Task: estimate the r2SCAN meta-GGA result for NdPtAl in #62.
Answer: resistivity × MFP, worst axis 25.4 ×10⁻¹⁶ Ω m²

Task: estimate the r2SCAN meta-GGA result for Ti3V2As3 in P63/mcm.
Answer: resistivity × MFP, worst axis 27.4 ×10⁻¹⁶ Ω m² and transport spin polarization Pt -2 %

Q: What does r²SCAN+rVV10 give for La4GeBiTe2 in #10?
A: The resistivity × MFP, worst axis is 35.2 ×10⁻¹⁶ Ω m².

Task: estimate the r2SCAN meta-GGA result for Ni6PdPt5 in Immm.
Answer: resistivity × MFP, worst axis 7.15 ×10⁻¹⁶ Ω m² and transport spin polarization Pt 20 %

Task: estimate the r²SCAN+rVV10 result for Nd2Sb in #139.
Answer: resistivity × MFP, worst axis 37.4 ×10⁻¹⁶ Ω m² and transport spin polarization Pt 28 %

Q: What does r2SCAN meta-GGA give for Ca2Pt in P-62m?
A: The resistivity × MFP, worst axis is 37.1 ×10⁻¹⁶ Ω m².

Q: What does r2SCAN meta-GGA give for RhPtGa4 in #123?
A: The resistivity × MFP, worst axis is 8.70 ×10⁻¹⁶ Ω m².

Task: estimate the r2SCAN meta-GGA result for V2Fe3Ge in #194.
Answer: resistivity × MFP, worst axis 18.4 ×10⁻¹⁶ Ω m²

Task: estimate the r2SCAN meta-GGA result for Y3Cu2Ga in #123.
Answer: resistivity × MFP, worst axis 18.5 ×10⁻¹⁶ Ω m²

Q: What does r2SCAN meta-GGA give for Sc2ZrNi4Si4 in #71?
A: The resistivity × MFP, worst axis is 28.6 ×10⁻¹⁶ Ω m².

Task: estimate the r2SCAN meta-GGA result for Zr2RuCu in #123.
Answer: resistivity × MFP, worst axis 10.6 ×10⁻¹⁶ Ω m²

Task: estimate the r2SCAN meta-GGA result for La2Pt5Zn5 in #47.
Answer: resistivity × MFP, worst axis 23.8 ×10⁻¹⁶ Ω m²

Task: estimate the r2SCAN meta-GGA result for CaIr3Si7 in #167.
Answer: resistivity × MFP, worst axis 51.1 ×10⁻¹⁶ Ω m²

Task: estimate the r2SCAN meta-GGA result for Ca3Sn4 in #71.
Answer: resistivity × MFP, worst axis 33.1 ×10⁻¹⁶ Ω m²

Q: What does r2SCAN meta-GGA give for Nb3C2P in #194?
A: The resistivity × MFP, worst axis is 15.2 ×10⁻¹⁶ Ω m².

Q: What does r2SCAN meta-GGA give for Sn5As4P in #139?
A: The resistivity × MFP, worst axis is 11.5 ×10⁻¹⁶ Ω m².